Calculated properties

formula & symmetry & system & method & result \\
\hline
tetragonal Nb₂Ni & P4/nmm, #129 & - & DFT (r2SCAN) & DOS within ~0.2 eV of E_F 0.927 states/eV per atom \\
orthorhombic Zr₃AlN & Cmcm, #63 & (010)-plane biaxial strain: -0.8% & DFT-PBEsol & DOS within ~0.2 eV of E_F 0.640 states/eV per atom; strain energy E_s 1.879 meV atom⁻¹; average in-plane stress (σ_xx + σ_yy)/2 (tensile > 0) -2.106 GPa \\